Relaxed structures from a DFT study of the etch step *ReO3 + *Cl → ReO3Cl(g) (the Re is an adatom, and takes Cl from the terrace) on Re(0001) with 5.7 Cl per nm² on its terrace

They can include metastable forms and reference structures, such as a clean host or a free molecule. Learned potentials proposed many of the starting structures, and made any amorphous part.

A slab (Cl6O3Re65), relaxed in r2SCAN+rVV10 with the first 32 atoms held:
74
Lattice="11.006 0 0 -5.503 9.5315 0 0 0 22.5" pbc="T T F"
Re 0 1.589 6
Re 2.752 1.589 6
Re 5.503 1.589 6
Re 8.255 1.589 6
Re -1.376 3.971 6
Re 1.376 3.971 6
Re 4.127 3.971 6
Re 6.879 3.971 6
Re -2.752 6.354 6
Re 0 6.354 6
Re 2.752 6.354 6
Re 5.503 6.354 6
Re -4.127 8.737 6
Re -1.376 8.737 6
Re 1.376 8.737 6
Re 4.127 8.737 6
Re 1.376 0.794 8.226
Re 4.127 0.794 8.226
Re 6.879 0.794 8.226
Re 9.63 0.794 8.226
Re 0 3.177 8.226
Re 2.752 3.177 8.226
Re 5.503 3.177 8.226
Re 8.255 3.177 8.226
Re -1.376 5.56 8.226
Re 1.376 5.56 8.226
Re 4.127 5.56 8.226
Re 6.879 5.56 8.226
Re -2.752 7.943 8.226
Re 0 7.943 8.226
Re 2.752 7.943 8.226
Re 5.503 7.943 8.226
Re 4.123 3.974 10.447
Re -0.003 1.61 10.511
Re 2.766 1.578 10.49
Re 8.243 1.585 10.503
Re -1.369 3.962 10.508
Re 6.88 3.986 10.517
Re -2.762 6.347 10.511
Re 2.738 6.349 10.468
Re 0.005 6.371 10.509
Re 5.511 6.362 10.521
Re -4.143 8.731 10.513
Re 4.138 8.737 10.514
Re 5.508 1.571 10.59
Re 1.378 3.966 10.583
Re -1.363 8.746 10.571
Re 1.361 8.753 10.587
Re 5.475 3.181 12.533
Re 4.153 5.549 12.51
Re -2.758 7.945 12.53
Re 2.759 7.929 12.524
Re 1.369 0.794 12.555
Re 9.651 0.79 12.578
Re 2.774 3.185 12.648
Re 8.248 3.197 12.583
Re -1.386 5.547 12.562
Re -0.033 3.183 12.704
Re 1.398 5.614 12.652
Re 4.04 0.832 12.776
Re 6.982 0.856 12.78
Re 6.947 5.515 12.753
Re -0.028 7.87 12.756
Re 5.489 8.029 12.763
Cl 0.042 0.112 14.634
Cl 5.51 1.871 14.577
Cl -2.625 4.735 14.636
Cl 5.334 6.269 14.557
Cl -1.649 8.595 14.603
Cl 1.624 8.611 14.563
O 0.026 3.129 14.767
Re 1.701 3.809 14.84
O 1.57 5.591 14.791
O 2.74 3.147 16.028

A slab (Cl6O3Re65), relaxed in r2SCAN+rVV10 with the first 32 atoms held:
74
Lattice="11.006 0 0 -5.503 9.5315 0 0 0 22.5" pbc="T T F"
Re 0 1.589 6
Re 2.752 1.589 6
Re 5.503 1.589 6
Re 8.255 1.589 6
Re -1.376 3.971 6
Re 1.376 3.971 6
Re 4.127 3.971 6
Re 6.879 3.971 6
Re -2.752 6.354 6
Re 0 6.354 6
Re 2.752 6.354 6
Re 5.503 6.354 6
Re -4.127 8.737 6
Re -1.376 8.737 6
Re 1.376 8.737 6
Re 4.127 8.737 6
Re 1.376 0.794 8.226
Re 4.127 0.794 8.226
Re 6.879 0.794 8.226
Re 9.63 0.794 8.226
Re 0 3.177 8.226
Re 2.752 3.177 8.226
Re 5.503 3.177 8.226
Re 8.255 3.177 8.226
Re -1.376 5.56 8.226
Re 1.376 5.56 8.226
Re 4.127 5.56 8.226
Re 6.879 5.56 8.226
Re -2.752 7.943 8.226
Re 0 7.943 8.226
Re 2.752 7.943 8.226
Re 5.503 7.943 8.226
Re -0.004 1.612 10.474
Re 2.747 1.585 10.458
Re 5.514 1.584 10.534
Re 8.24 1.582 10.535
Re -1.379 3.972 10.503
Re 4.129 3.977 10.459
Re 6.878 3.996 10.522
Re 2.731 6.347 10.475
Re 0.002 6.359 10.494
Re -1.398 8.723 10.527
Re 4.131 8.736 10.511
Re 1.374 8.751 10.537
Re 1.377 3.973 10.601
Re -2.781 6.376 10.602
Re 5.504 6.369 10.553
Re -4.141 8.729 10.558
Re 1.394 0.814 12.521
Re -1.38 5.543 12.55
Re 4.125 5.538 12.519
Re 4.128 0.843 12.571
Re 9.608 0.778 12.563
Re 5.468 3.164 12.576
Re 8.25 3.219 12.579
Re -0.045 7.925 12.587
Re 2.752 7.968 12.562
Re -0.042 3.116 12.702
Re 2.759 3.175 12.651
Re 1.389 5.634 12.709
Re 5.476 7.964 12.711
Re 6.923 0.77 12.819
Re 6.904 5.464 12.783
Re -2.645 7.987 12.81
Cl 5.398 1.67 14.604
Cl 5.245 6.244 14.574
Cl -4.194 9.018 14.575
Cl 8.244 4.588 14.682
Cl 2.857 9.472 14.663
O -0.003 3.057 14.79
Re 1.623 3.837 14.829
O 1.437 5.63 14.792
Cl -1.159 7.638 14.78
O 2.73 3.22 15.979

A slab (Cl6O3Re65), relaxed in r2SCAN+rVV10 with the first 32 atoms held:
74
Lattice="11.006 0 0 -5.503 9.5315 0 0 0 22.5" pbc="T T F"
Re 0 1.589 6
Re 2.752 1.589 6
Re 5.503 1.589 6
Re 8.255 1.589 6
Re -1.376 3.971 6
Re 1.376 3.971 6
Re 4.127 3.971 6
Re 6.879 3.971 6
Re -2.752 6.354 6
Re 0 6.354 6
Re 2.752 6.354 6
Re 5.503 6.354 6
Re -4.127 8.737 6
Re -1.376 8.737 6
Re 1.376 8.737 6
Re 4.127 8.737 6
Re 1.376 0.794 8.226
Re 4.127 0.794 8.226
Re 6.879 0.794 8.226
Re 9.63 0.794 8.226
Re 0 3.177 8.226
Re 2.752 3.177 8.226
Re 5.503 3.177 8.226
Re 8.255 3.177 8.226
Re -1.376 5.56 8.226
Re 1.376 5.56 8.226
Re 4.127 5.56 8.226
Re 6.879 5.56 8.226
Re -2.752 7.943 8.226
Re 0 7.943 8.226
Re 2.752 7.943 8.226
Re 5.503 7.943 8.226
Re 4.122 3.974 10.447
Re -0.002 1.61 10.512
Re 2.766 1.578 10.491
Re 8.244 1.585 10.502
Re -1.369 3.962 10.508
Re 6.88 3.986 10.516
Re -2.762 6.347 10.511
Re 2.738 6.349 10.468
Re 0.005 6.371 10.509
Re 5.511 6.363 10.52
Re -4.143 8.732 10.512
Re 4.138 8.737 10.514
Re 5.508 1.571 10.589
Re 1.378 3.966 10.583
Re -1.363 8.746 10.57
Re 1.361 8.753 10.586
Re 5.476 3.181 12.532
Re 4.154 5.549 12.51
Re -2.758 7.945 12.53
Re 2.76 7.929 12.524
Re 1.368 0.794 12.554
Re 9.65 0.791 12.579
Re 2.775 3.185 12.649
Re 8.249 3.197 12.582
Re -1.385 5.546 12.562
Re -0.033 3.184 12.706
Re 1.398 5.614 12.651
Re 4.041 0.832 12.776
Re 6.981 0.857 12.779
Re 6.947 5.515 12.755
Re -0.029 7.871 12.754
Re 5.49 8.029 12.763
Cl 0.043 0.112 14.634
Cl 5.512 1.872 14.577
Cl -2.625 4.737 14.637
Cl 5.334 6.268 14.557
Cl -1.649 8.593 14.604
Cl 1.624 8.611 14.562
O 0.027 3.129 14.767
Re 1.703 3.809 14.841
O 1.574 5.59 14.792
O 2.741 3.151 16.032

A slab (Cl5Re64), relaxed in r2SCAN+rVV10 with the first 32 atoms held:
69
Lattice="11.006 0 0 -5.503 9.5315 0 0 0 22.5" pbc="T T F"
Re 0 1.589 6
Re 2.752 1.589 6
Re 5.503 1.589 6
Re 8.255 1.589 6
Re -1.376 3.971 6
Re 1.376 3.971 6
Re 4.127 3.971 6
Re 6.879 3.971 6
Re -2.752 6.354 6
Re 0 6.354 6
Re 2.752 6.354 6
Re 5.503 6.354 6
Re -4.127 8.737 6
Re -1.376 8.737 6
Re 1.376 8.737 6
Re 4.127 8.737 6
Re 1.376 0.794 8.226
Re 4.127 0.794 8.226
Re 6.879 0.794 8.226
Re 9.63 0.794 8.226
Re 0 3.177 8.226
Re 2.752 3.177 8.226
Re 5.503 3.177 8.226
Re 8.255 3.177 8.226
Re -1.376 5.56 8.226
Re 1.376 5.56 8.226
Re 4.127 5.56 8.226
Re 6.879 5.56 8.226
Re -2.752 7.943 8.226
Re 0 7.943 8.226
Re 2.752 7.943 8.226
Re 5.503 7.943 8.226
Re 0 1.598 10.538
Re 2.766 1.584 10.514
Re 8.24 1.584 10.515
Re -1.37 3.969 10.509
Re 1.369 3.97 10.508
Re 4.124 3.977 10.487
Re 6.882 3.977 10.487
Re -2.753 6.355 10.483
Re 0 6.372 10.531
Re 2.753 6.355 10.483
Re 5.503 6.352 10.547
Re -4.135 8.742 10.525
Re 4.135 8.742 10.525
Re 5.503 1.581 10.596
Re -1.363 8.748 10.588
Re 1.363 8.748 10.588
Re 1.364 0.797 12.622
Re 9.643 0.798 12.622
Re 0 3.211 12.624
Re 2.734 3.187 12.569
Re 5.503 3.212 12.556
Re 8.272 3.187 12.569
Re 4.075 5.534 12.613
Re 6.931 5.535 12.613
Re -1.383 5.55 12.575
Re 1.382 5.55 12.575
Re -2.747 7.92 12.551
Re 2.746 7.919 12.55
Re 5.503 8.004 12.681
Re 4.025 0.83 12.766
Re 6.981 0.83 12.767
Re 0 7.852 12.783
Cl 5.503 6.216 14.527
Cl -0.001 0.175 14.648
Cl 5.504 1.868 14.567
Cl -1.635 8.584 14.613
Cl 1.635 8.584 14.613

A slab (Cl6O3Re65), relaxed in r2SCAN+rVV10 with the first 32 atoms held:
74
Lattice="11.006 0 0 -5.503 9.5315 0 0 0 22.5" pbc="T T F"
Re 0 1.589 6
Re 2.752 1.589 6
Re 5.503 1.589 6
Re 8.255 1.589 6
Re -1.376 3.971 6
Re 1.376 3.971 6
Re 4.127 3.971 6
Re 6.879 3.971 6
Re -2.752 6.354 6
Re 0 6.354 6
Re 2.752 6.354 6
Re 5.503 6.354 6
Re -4.127 8.737 6
Re -1.376 8.737 6
Re 1.376 8.737 6
Re 4.127 8.737 6
Re 1.376 0.794 8.226
Re 4.127 0.794 8.226
Re 6.879 0.794 8.226
Re 9.63 0.794 8.226
Re 0 3.177 8.226
Re 2.752 3.177 8.226
Re 5.503 3.177 8.226
Re 8.255 3.177 8.226
Re -1.376 5.56 8.226
Re 1.376 5.56 8.226
Re 4.127 5.56 8.226
Re 6.879 5.56 8.226
Re -2.752 7.943 8.226
Re 0 7.943 8.226
Re 2.752 7.943 8.226
Re 5.503 7.943 8.226
Re -0.007 1.586 10.543
Re 2.751 1.596 10.509
Re 5.507 1.595 10.487
Re -1.371 3.971 10.497
Re 1.397 3.962 10.457
Re 6.861 3.965 10.477
Re 5.485 6.349 10.462
Re -2.747 6.359 10.521
Re 0.009 6.354 10.499
Re 2.767 6.36 10.54
Re -4.114 8.728 10.517
Re -1.38 8.727 10.535
Re 1.391 8.732 10.527
Re 4.124 8.746 10.546
Re 8.268 1.586 10.559
Re 4.126 3.962 10.6
Re 6.865 5.549 12.525
Re 5.473 7.948 12.54
Re 1.423 0.769 12.573
Re 4.136 0.761 12.556
Re 6.854 0.787 12.571
Re -0.036 3.194 12.581
Re 8.281 3.175 12.584
Re -1.374 5.566 12.568
Re 1.368 5.567 12.554
Re 0.042 7.933 12.593
Re 2.653 3.195 12.742
Re 4.19 5.589 12.73
Re 9.666 0.874 12.781
Re 5.58 3.126 12.765
Re 2.683 7.911 12.751
Re -2.776 7.991 12.781
Cl 2.795 0.083 14.634
Cl -1.384 2.563 14.641
Cl -2.808 6.197 14.56
Cl 1.248 7.031 14.638
Cl 4.274 8.689 14.574
O 5.713 2.944 14.793
O 2.515 3.065 14.778
Re 4.14 3.897 14.791
O 4.181 5.714 14.791
Cl 4.149 3.834 17.128

A slab (Cl6O3Re65), relaxed in r2SCAN+rVV10 with the first 32 atoms held:
74
Lattice="11.006 0 0 -5.503 9.5315 0 0 0 22.5" pbc="T T F"
Re 0 1.589 6
Re 2.752 1.589 6
Re 5.503 1.589 6
Re 8.255 1.589 6
Re -1.376 3.971 6
Re 1.376 3.971 6
Re 4.127 3.971 6
Re 6.879 3.971 6
Re -2.752 6.354 6
Re 0 6.354 6
Re 2.752 6.354 6
Re 5.503 6.354 6
Re -4.127 8.737 6
Re -1.376 8.737 6
Re 1.376 8.737 6
Re 4.127 8.737 6
Re 1.376 0.794 8.226
Re 4.127 0.794 8.226
Re 6.879 0.794 8.226
Re 9.63 0.794 8.226
Re 0 3.177 8.226
Re 2.752 3.177 8.226
Re 5.503 3.177 8.226
Re 8.255 3.177 8.226
Re -1.376 5.56 8.226
Re 1.376 5.56 8.226
Re 4.127 5.56 8.226
Re 6.879 5.56 8.226
Re -2.752 7.943 8.226
Re 0 7.943 8.226
Re 2.752 7.943 8.226
Re 5.503 7.943 8.226
Re -0.007 1.584 10.541
Re 2.75 1.612 10.476
Re 5.52 1.595 10.517
Re -1.377 3.986 10.508
Re 1.389 3.966 10.505
Re 6.858 3.963 10.468
Re 5.492 6.346 10.471
Re -2.747 6.361 10.525
Re -0.017 6.357 10.533
Re 2.764 6.358 10.484
Re -4.125 8.743 10.501
Re -1.378 8.747 10.471
Re 1.381 8.749 10.54
Re 8.25 1.575 10.57
Re 4.122 3.974 10.601
Re 4.129 8.749 10.567
Re 4.11 0.806 12.523
Re 8.251 3.168 12.532
Re 1.362 5.554 12.543
Re 6.869 5.571 12.521
Re 1.373 0.749 12.597
Re 0.001 3.231 12.565
Re 2.711 7.916 12.611
Re -2.709 7.974 12.594
Re -0.01 7.956 12.57
Re 5.506 7.972 12.574
Re 5.555 3.174 12.721
Re 6.835 0.789 12.774
Re 9.727 0.804 12.773
Re 2.721 3.093 12.764
Re -1.331 5.504 12.781
Re 4.133 5.656 12.754
Cl -2.893 6.399 14.545
Cl 8.293 1.822 14.571
Cl 0.102 4.765 14.638
Cl 1.247 8.545 14.614
Cl -5.373 9.435 14.643
O 2.56 3.029 14.791
O 5.685 3.178 14.795
Re 4.09 4.039 14.794
O 4.049 5.874 14.783
Cl 4.03 4.102 17.131

A slab (Cl6O3Re65), relaxed in r2SCAN+rVV10 with the first 32 atoms held:
74
Lattice="11.006 0 0 -5.503 9.5315 0 0 0 22.5" pbc="T T F"
Re 0 1.589 6
Re 2.752 1.589 6
Re 5.503 1.589 6
Re 8.255 1.589 6
Re -1.376 3.971 6
Re 1.376 3.971 6
Re 4.127 3.971 6
Re 6.879 3.971 6
Re -2.752 6.354 6
Re 0 6.354 6
Re 2.752 6.354 6
Re 5.503 6.354 6
Re -4.127 8.737 6
Re -1.376 8.737 6
Re 1.376 8.737 6
Re 4.127 8.737 6
Re 1.376 0.794 8.226
Re 4.127 0.794 8.226
Re 6.879 0.794 8.226
Re 9.63 0.794 8.226
Re 0 3.177 8.226
Re 2.752 3.177 8.226
Re 5.503 3.177 8.226
Re 8.255 3.177 8.226
Re -1.376 5.56 8.226
Re 1.376 5.56 8.226
Re 4.127 5.56 8.226
Re 6.879 5.56 8.226
Re -2.752 7.943 8.226
Re 0 7.943 8.226
Re 2.752 7.943 8.226
Re 5.503 7.943 8.226
Re 2.736 1.599 10.522
Re 5.508 1.605 10.47
Re 8.259 1.587 10.508
Re -1.367 3.974 10.548
Re 1.377 3.953 10.522
Re 6.87 3.963 10.479
Re -0.02 6.349 10.523
Re -2.746 6.357 10.521
Re 2.768 6.351 10.47
Re 5.492 6.351 10.478
Re -4.12 8.744 10.548
Re -1.391 8.723 10.523
Re 1.377 8.738 10.505
Re 4.128 8.742 10.509
Re -0.002 1.588 10.564
Re 4.129 3.973 10.579
Re 4.129 0.822 12.52
Re 1.4 5.548 12.52
Re 6.894 5.568 12.49
Re 6.881 0.777 12.599
Re 9.611 0.783 12.615
Re 8.239 3.151 12.555
Re 5.473 7.943 12.554
Re 0.027 7.959 12.576
Re 2.737 7.953 12.599
Re 1.443 0.741 12.697
Re 5.576 3.142 12.746
Re 2.75 3.176 12.749
Re -0.012 3.261 12.697
Re -1.303 5.516 12.748
Re 4.133 5.641 12.744
Re -2.753 8.028 12.749
Cl -0.117 1.521 14.535
Cl -2.927 6.253 14.542
Cl 3.014 0.084 14.648
Cl 0.204 4.95 14.648
Cl 1.37 8.734 14.596
O 2.63 3.106 14.783
O 5.798 3.102 14.787
Re 4.214 4.022 14.792
O 4.212 5.852 14.786
Cl 4.235 4.033 17.132
